## Na2Sn(OH)6 [R-3]
r2SCAN+rVV10 results
O-site V_zz: 11.9 ×10²¹ V/m²
quadrupole asymmetry parameter for oxygen: 0.79
magnitude of e²qQ/h at the O site: 7.37 MHz
O NQR frequency ν_NQR (highest line): 2.02 MHz
H-site V_zz: 4.26 ×10²¹ V/m²
quadrupole asymmetry parameter for hydrogen: 0.07

## LiAgCuCl4 [Imma]
r2SCAN+U results
Cu-site V_zz: 16.8 ×10²¹ V/m²
quadrupole asymmetry parameter for copper: 0.15
magnitude of e²qQ/h at the Cu site: 89.1 MHz
Cu NQR frequency ν_NQR (highest line): 44.7 MHz

## hexagonal HfBeSi [P63/mmc, no. 194]
r²SCAN results
Hf-site V_zz: -3.59 ×10²¹ V/m²
quadrupole asymmetry parameter for hafnium: 0.00
magnitude of e²qQ/h at the Hf site: 292 MHz
Hf NQR frequency ν_NQR (highest line): 62.6 MHz
Be-site V_zz: -0.06 ×10²¹ V/m²
quadrupole asymmetry parameter for beryllium: 0.00

## hexagonal Mo2GaB [P63/mmc, no. 194]
r²SCAN results
Mo-site V_zz: 1.54 ×10²¹ V/m²
quadrupole asymmetry parameter for molybdenum: 0.00
magnitude of e²qQ/h at the Mo site: 0.821 MHz
Mo NQR frequency ν_NQR (highest line): 0.246 MHz
Ga-site V_zz: -9.91 ×10²¹ V/m²
quadrupole asymmetry parameter for gallium: 0.00

## orthorhombic TlCuHfSeS2 [Cmcm, no. 63]
r²SCAN results
Hf-site V_zz: 10.8 ×10²¹ V/m²
quadrupole asymmetry parameter for hafnium: 0.14
magnitude of e²qQ/h at the Hf site: 880 MHz
Hf NQR frequency ν_NQR (highest line): 188 MHz
Se-site V_zz: 3.48 ×10²¹ V/m²
quadrupole asymmetry parameter for selenium: 0.27

## orthorhombic Zr2As2TeSe [Imm2, no. 44]
r²SCAN results
Se-site V_zz: 1.06 ×10²¹ V/m²
quadrupole asymmetry parameter for selenium: 0.59

## orthorhombic HfNbSb [Pnma, no. 62]
r²SCAN results
Hf-site V_zz: 9.85 ×10²¹ V/m²
quadrupole asymmetry parameter for hafnium: 0.68
magnitude of e²qQ/h at the Hf site: 802 MHz
Hf NQR frequency ν_NQR (highest line): 163 MHz
Nb-site V_zz: -6.59 ×10²¹ V/m²
quadrupole asymmetry parameter for niobium: 0.59

## monoclinic La6Sb2AsSe3 [C2/m, no. 12]
r2SCAN+rVV10 results
Sb-site V_zz: 1.52 ×10²¹ V/m²
quadrupole asymmetry parameter for antimony: 0.10
magnitude of e²qQ/h at the Sb site: 20.0 MHz
Sb NQR frequency ν_NQR (highest line): 5.99 MHz
As-site V_zz: 1.30 ×10²¹ V/m²
quadrupole asymmetry parameter for arsenic: 0.25

## hexagonal Ba3IrN3 [P63/m, no. 176]
r²SCAN results
Ba-site V_zz: 15.0 ×10²¹ V/m²
quadrupole asymmetry parameter for barium: 0.09
magnitude of e²qQ/h at the Ba site: 85.8 MHz
Ba NQR frequency ν_NQR (highest line): 42.9 MHz
N-site V_zz: -2.03 ×10²¹ V/m²
quadrupole asymmetry parameter for nitrogen: 0.07

## monoclinic Li3Mn2Cl8 [C2/m, no. 12]
r2SCAN+U results
Mn-site V_zz: -1.28 ×10²¹ V/m²
quadrupole asymmetry parameter for manganese: 0.08
magnitude of e²qQ/h at the Mn site: 10.2 MHz
Mn NQR frequency ν_NQR (highest line): 3.07 MHz

## monoclinic Cu2ZnSiSe3S [Cm, no. 8]
r²SCAN results
Cu-site V_zz: -1.95 ×10²¹ V/m²
quadrupole asymmetry parameter for copper: 0.61
magnitude of e²qQ/h at the Cu site: 10.4 MHz
Cu NQR frequency ν_NQR (highest line): 5.50 MHz
Zn-site V_zz: 2.77 ×10²¹ V/m²
quadrupole asymmetry parameter for zinc: 0.01

## monoclinic LiTl2LaBr6 [P21/c, no. 14]
r2SCAN+rVV10 results
Li-site V_zz: -0.015 ×10²¹ V/m²
quadrupole asymmetry parameter for lithium: 0.88
magnitude of e²qQ/h at the Li site: 0.014 MHz
Li NQR frequency ν_NQR (highest line): 0.008 MHz
Tl-site V_zz: -3.97 ×10²¹ V/m²
quadrupole asymmetry parameter for thallium: 0.21

## rhombohedral Li3Mg5GeBi3 [R3m, no. 160]
r2SCAN+rVV10 results
Ge-site V_zz: -4.30 ×10²¹ V/m²
quadrupole asymmetry parameter for germanium: 0.00
magnitude of e²qQ/h at the Ge site: 20.4 MHz
Ge NQR frequency ν_NQR (highest line): 3.40 MHz

## monoclinic C6H8Cl2N4S2 [P21/c, no. 14]
r2SCAN+rVV10 results
S-site V_zz: 19.3 ×10²¹ V/m²
quadrupole asymmetry parameter for sulfur: 0.78
magnitude of e²qQ/h at the S site: 32.4 MHz
S NQR frequency ν_NQR (highest line): 17.7 MHz
Cl-site V_zz: 2.21 ×10²¹ V/m²
quadrupole asymmetry parameter for chlorine: 0.48

## Bi2O2S [C2/c]
r²SCAN results
Bi-site V_zz: -26.9 ×10²¹ V/m²
quadrupole asymmetry parameter for bismuth: 0.26
magnitude of e²qQ/h at the Bi site: 274 MHz
Bi NQR frequency ν_NQR (highest line): 45.5 MHz
O-site V_zz: -5.09 ×10²¹ V/m²
quadrupole asymmetry parameter for oxygen: 0.72

## orthorhombic NiPtGe2 [Pmn21, no. 31]
r²SCAN results
Ni-site V_zz: -1.92 ×10²¹ V/m²
quadrupole asymmetry parameter for nickel: 0.32
magnitude of e²qQ/h at the Ni site: 7.53 MHz
Ni NQR frequency ν_NQR (highest line): 3.83 MHz